* copper indium diselenide [P2/m, No. 10]: r2SCAN+rVV10 average surface energy γ_avg of the Wulff particle 0.30 J m⁻², largest {hkl} Wulff area fraction 47 %, flatness of the minimum-surface-energy crystal shape 1.52, elongation of the equilibrium crystal habit 1.81, Wulff shape sphericity Ψ 0.78, E_form (5 nm NP) -0.390 eV/atom
* GaMgO4Sc [P2/m, No. 10]: r2SCAN meta-GGA average surface energy γ_avg of the Wulff particle 0.81 J m⁻², largest {hkl} Wulff area fraction 52 %, flatness of the minimum-surface-energy crystal shape 1.99, elongation of the equilibrium crystal habit 1.05, Wulff shape sphericity Ψ 0.78, E_form (5 nm NP) -2.885 eV/atom